Q: What does r2SCAN give for CuLi₃S₈ (C2/m)?
A: The enthalpy of formation is -0.55 eV per atom.